Calculated properties

compound; space group; system; theory; remark; result
VO2F (vanadium dioxide fluoride); Cmm2; -; r²SCAN+U; -; "electronic permittivity 4.08; lowest optical vibration 57 cm⁻¹; highest vibration at Γ, with the longitudinal shift 1117 cm⁻¹; largest principal refractive index 2.52; largest principal Born charge of V 9.20 e"
Cu1 Rb1 S3 Te1; Pbca; -; r²SCAN+rVV10; -; volume 25 Å³/atom
O1 Ta4; P2/c; -; DFT (PBEsol); -; bulk modulus 241 GPa
BaGa2O4 (barium gallate); Cm; -; r²SCANh; -; volume 15 Å³/atom
Ba2AuP; Fm-3m; -; a learned potential, on a structure that the potential relaxed and DFT didn't; -; "volume by a learned potential, on a structure that it relaxed and DFT didn't 29.57 Å³ per atom; formation energy by a learned potential, on a structure that it relaxed and DFT didn't -0.968 eV per atom; energy above rivals by a learned potential, on a structure that it relaxed and DFT didn't 44 meV per atom"
B24 C4 Mg1 Zn1; Imm2; (011) face; r2SCAN meta-GGA; may be polar; surface energy 3.0 J/m2
Na4Pt2O; I4/mmm; (001) surface; r2SCAN meta-GGA; -; surface energy 0.5 J/m2
NiGeTe; Pca21; -; r2SCAN meta-GGA; -; net moment 0.0 μB/atom
Si3 Ti1 W4; I4/mcm; -; r2SCAN meta-GGA; -; bulk modulus 254 GPa
Cu7Ag; Pmmm; -; r2SCAN meta-GGA; -; bulk modulus 150 GPa
marcasite-type RuP2; Pnnm; (001) surface; r2SCAN meta-GGA; -; surface energy 1.8 J/m2
Hf3N4H; P4mm; -; r2SCAN meta-GGA; -; energy of formation -1.5 eV/atom
LiGaO2 (lithium metagallate); I-42d; -; DD-r²SCANH with spin-orbit coupling; -; excess of the least direct gap over the band gap by DD-r2SCANH 0.00 eV
Cu2CdBS3Br; Pmn21; (001) surface; r2SCAN meta-GGA; -; surface energy 0.3 J/m2
Bi2 Ca1 O4; P1; -; r2SCAN meta-GGA; -; bulk modulus 31 GPa
B8 Sc3 Ti1; P6/mmm; spin-orbit: if heavy; r2SCAN meta-GGA; -; resistivity at 300 K of a square wire 8 nm wide in r2SCAN, with any correction for spin-orbit coupling 25.4 μΩ cm